First-principles data

formula & case & method & remark & energy of the molecule beside the bond before it reacts (relative to the free gas and the empty glass) [eV] \\
\hline
a-SiO$_2$ (1 OH per 6 Si, Si$_{36}$O$_{75}$H$_6$ supercell) & reaction Si-OH + H2S → Si-SH + H2O of one molecule with one Si-OH bond, at one 1.62 Å bond picked for a low product, with the attacked Si bonded to 4 O, and the leaving O to 1 H and 1 Si at an angle of 118° to the bond & r²SCAN on r²SCAN+rVV10 geometries & not checked against measurements; the glass is a bond-switching model & -0.35 \\